DFT results

| Crystal | Symmetry | System | Theory | Remark | Change in the work function from the clean surface's [eV] |
|---|---|---|---|---|---|
| cubic Cu | Fm-3m, no. 225 | palladium as a solute on the (111) face, unreconstructed vicinal (332) surface, close-packed B-type steps (triangular microfacet), terrace width 11.7 Å, Pd adatom in an fcc hollow site on the terrace, one per 7.6 Å of step length | GGA-PBEsol | converged only to about 0.04 eV | -0.17 |
| hexagonal Ru | P6_3/mmc, no. 194 | tungsten as a solute on the (0001) face, unreconstructed vicinal (01-19), alternating A/B steps, avg. terrace width 10.5 Å, substitution site: edge Ru of close-packed A step (square microfacet), 1 W/8.1 Å of step | GGA-PBEsol | converged only to about 0.04 eV | -0.02 |